DFT results

formula; symmetry; case; method; remark; result
β-Ga₂O₃; C2/m, No. 12; Cr_Ga, Ga site, CN = 4 (O), d_avg = 1.84 Å, M = 0 μB (q = +3), 1 μB (q = +2); DD-r2SCAN; -; "configuration coordinate displacement ΔQ for the +3/+2 transition 2.18 amu^½ Å; largest single-atom relaxation between charge states +3 and +2 0.15 Å"
gas-phase protolysis MoOF4 + HN(CH3)2 → MoO(N(CH3)2)F3 + HF; -; -; transition-state theory with Eckart tunneling on CCSD(T)//ωB97X-D3(BJ); "the same calculation in ωB97M-V missed its lab check on rates; its basis overbinds saddles with such heavy atoms, so the barrier is probably too low"; "common logarithm of the high-pressure limiting rate coefficient in cm³ molecule⁻¹ s⁻¹ at 100 °C -16.4; common logarithm of the high-pressure limiting rate coefficient in cm³ molecule⁻¹ s⁻¹ at 200 °C -15.9; common logarithm of the high-pressure limiting rate coefficient in cm³ molecule⁻¹ s⁻¹ at 300 °C -15.6; common logarithm of the high-pressure limiting rate coefficient in cm³ molecule⁻¹ s⁻¹ at 400 °C -15.3"
the reaction SiCl3CH3* → SiCl2CH3* + Cl* on Cu(111); -; -; RPBE//rev-vdW-DF2; -; TS energy vs. gas-phase reactant 1.69 eV
Te–H bond cleavage on electron attachment to gas-phase TeH giving H⁻ and neutral Te; -; -; r2SCAN-D4//ωB97X-D3(BJ); not checked against measurements; thermochemical threshold E_th(0 K) 2.07 eV
Si(100)-(2×1):H with one H per dimer atom versus amorphous SiO₂ with 4.1 OH nm⁻²; -; initial uptake of Ge2H6 with no inhibitor, p_precursor = 10 Pa; transition-state theory on optB88-vdW//r2SCAN+rVV10 (no better than guessing on published processes); "r2SCAN+rVV10 missed its lab check on sticking probabilities; first steps on ideal surfaces, not a film's selectivity; one patch of a glass that a learned potential made; the slab has a lower form; this approach missed its lab check on selectivity"; "uptake-rate ratio of hydrogen-passivated silicon to SiO₂ at 400 °C (log10 scale) -4.2; uptake-rate ratio of hydrogen-passivated silicon to SiO₂ at 500 °C (log10 scale) -3.5; uptake-rate ratio of hydrogen-passivated silicon to SiO₂ at 600 °C (log10 scale) -3.0"
amorphous InZnO_x (In/Zn = 1/5); -; O atom (bonded to 4 Zn at 1.93 to 2.07 Å), defect-free, melt-quenched sample 2; LAK on r2SCAN geometries; "such values missed their lab check; a learned potential made the glass"; C_Q(¹⁷O) -1.36 MHz
amorphous In-Ga-Zn-O (In:Ga:Zn = 10:1:1); -; "O atom (bonded to 3 In and 1 Ga; 2.84 Å from the defect) at interstitial H (charge +1; as a hydroxyl; nearest metals In at 2.6 Å, In at 2.6 Å, Ga at 2.7 Å, In at 3.1 Å and Zn at 3.2 Å)"; HSE06 on r2SCAN geometries; "such values missed their lab check; a learned potential made the glass"; C_Q(¹⁷O) -2.22 MHz
bare Mo(110) slab; -; full inhibitor layer of thiophene (bound by thiophene → C4H4S*), inhibitor coverage 2.6 nm⁻² (molecules), 1.54 nm² cell; rev-vdW-DF2//r2SCAN+rVV10; "r2SCAN+rVV10 missed its lab check on layers' densities and losses; a denser layer of further products may form"; "average reaction energy per molecule -4.07 eV; reaction energy for refilling the vacancy left by the most weakly bound molecule -4.04 eV"